Calculated properties

Compound, Symmetry, System, Method, Remark, Result
AuPt3, Cmmm, "Ag-for-Pt substitution (AgPt) (next to 2 Au and 10 Pt), 16.7% Ag doping", RPBE, -, electronic density of states near the Fermi level (within about 0.4 eV) 0.821 states/eV per atom
Al2GaInSb4(010), Cm, 11.0 Å thick film, PET-OMat-S (machine-learned potential), -, surface energy 0.45 J m⁻²
BiCuOTe(100), P4/nmm, 8.0 Å thick film, PET-OMAD-S (machine-learned potential), -, surface energy 0.40 J m⁻²
MoTi3N2, Imm2, -, PET-MAD-S 1.6 (machine-learned potential), without LO-TO splitting, highest optical phonon frequency at Γ 668 cm-1